Simulation summary

HfF$_{4}$(s) [C2/c], etch reaction HfF4(s) + iPrOH(g) → HfF3(OiPr)(g) + HF(g) / ωB97M-V//r²SCAN+rVV10 (remark: only r2SCAN+rVV10 has a lab check's verdict) / overall reaction energy per atom removed: 3.08 eV
m-hafnium oxide, Ta interstitial, net magnetization 0 μB (q = +1), 1 μB (q = 0) / r²SCAN / mass-weighted structural difference ΔQ = (Σ m$_{i}$ ΔR_i²)^½ between charge states +1 and 0: 5.73 amu^½ Å / largest single-atom relaxation between charge states +1 and 0: 0.44 Å